Computed values

Li16Nb2N8O (R-3, rhombohedral), +1.6% (0001) biaxial strain, out-of-plane dimension fixed by PBE => mean electron mass 1.05 m_e